Computed values

PBEsol gives Si: the Si(001) surface with 3 F added, structure 7a5adc a total energy change from the initial state of -1.60 eV.